compound & space group & system & functional & remark & result \\
\hline
CrS$_{3}$Sb & #62 & bromine-for-sulfur substitution (BrS) (next to 2 Cr and 1 Sb), 1 out of 24 & PBEsol & doubtful: the moment doesn't fit the electron count, so bands are partly filled on this k-mesh & net spin moment of the cell 23.44 μB; largest spin moment on one atom 2.697 μB \\
rutile F$_{2}$Mg & #136 & (101) face, slab thickness = 12.8 Å & r2SCAN+D4 & - & electron affinity 1.70 eV \\
CaGa$_{2}$Sn & #62 & - & PBEsol & without LO-TO splitting & highest zone-center phonon frequency 231 cm⁻¹ \\
Ag$_{2}$NbPd$_{9}$ & #123 & neutral silver-on-palladium antisite (AgPd) (site 2 of 4), 24-atom supercell, elemental reference states & PBEsol & - & formation energy -0.10 eV \\
Cu$_{3}$O$_{12}$Ru$_{4}$ & #204 & nitrogen-for-oxygen substitution (NO), 1 out of 24 & r2SCAN+D3(BJ)-ATM & - & density of states within about 0.4 eV of the Fermi level 0.609 states/eV per atom \\
S$_{2}$Se$_{4}$Sn$_{3}$ & #164 & phosphorus-for-sulfur substitution (PS), 1 out of 8 & HSE06 & - & calculated widest gap near the Fermi level 0.263 eV; calculated gap between filled and empty levels 0.263 eV; net spin moment of the cell 1 μB; largest spin moment on one atom 0.288 μB \\
La$_{2}$O$_{5}$Sn & #55 & (010) face, slab thickness = 9.7 Å & PBEsol & - & surface energy 1.25 J/m² \\
BaGa$_{3}$Mg & #119 & (100) face, slab thickness = 9.0 Å & PBEsol & - & mean distance to the nearest neighbour 2.799 Å; distance between the film's outermost nuclei 7.146 Å; shortest distance between two atoms 2.569 Å \\
AsCaLaSe & #160 & (11-20) face, slab thickness = 6.4 Å & HSE06 & - & ionization potential 3.78 eV \\
Ag8Cu & R-3 & (0001) surface, 20.8 Å film & r2SCAN & - & surface energy 0.90 J/m² \\
VOF2 & Cc & Al substituting for V, 1 in 8 & PBEsol & - & lattice constant a 9.007 Å; lattice constant b 5.263 Å; lattice constant c 5.263 Å; mean distance from the doped site to its nearest neighbour 1.824 Å; change in volume per atom -2.094 % \\
L12 Pd$_{3}$V & - & - & r2SCAN & - & density of states within about 0.4 eV of the Fermi level 1.090 states/eV per atom; spin polarisation near the Fermi level 68.56 %; largest spin moment on one atom 1.781 μB \\
YSc2Al & P4/mmm & neutral Sc-on-Al antisite, 32-atom cell & r2SCAN & - & mean outward shift of the defect site's first shell of neighbours 0.044 Å; largest shift of a host atom 0.063 Å \\
Al8NP7 & P-4m2 & neutral P-on-N antisite, 64-atom cell, from the pure elements & r2SCAN & - & formation energy 0.53 eV \\
CsLaSTe & #160 & (11-20) face, slab thickness = 6.7 Å & HISS & - & calculated smallest direct gap 2.470 eV \\
MnCO₃ & P2/c, monoclinic & neutral V_Mn defect, 40-atom cell, from the pure elements & r2SCAN & not the ground state & formation energy 4.24 eV \\
Ga$_{6}$HfTi$_{5}$ & #71 & (001) face, slab thickness = 17.9 Å & HSE06 & - & calculated band gap 0.00 eV \\
In2GaAlP2As2 & C2 & - & r2SCAN & - & bulk modulus 72 GPa \\
Al$_{2}$BaMg$_{6}$ & #123 & gold-for-magnesium substitution (AuMg) (14-fold site), x_Au = 2.08% & r2SCAN & - & density of states within about 0.4 eV of the Fermi level 0.409 states/eV per atom \\
CsNbTe$_{4}$Tl$_{2}$ & #121 & (001) face, slab thickness = 18.0 Å & HSE06 & - & electron affinity 3.39 eV \\
Pb2CdSeTe2 & C2/m & - & PET-OMat-S (machine-learned potential) & - & volume 32.0 Å³ per atom \\
Hf$_{2}$O$_{6}$PbSr & #38 & gold-for-lead substitution (AuPb), 1 out of 4 & r2SCAN+rVV10 & - & net spin moment of the cell 1 μB; largest spin moment on one atom 0.515 μB \\
Al$_{2}$Ti & #141 & (001) face, slab thickness = 12.1 Å & LDA & - & work function 4.39 eV \\
LaN$_{6}$Y$_{5}$ & #12 & gadolinium-for-lanthanum substitution (GdLa), 1 out of 4 & PBE0 & - & calculated widest gap near the Fermi level 1.658 eV; calculated gap between filled and empty levels 1.658 eV; net spin moment of the cell 7 μB; largest spin moment on one atom 6.969 μB \\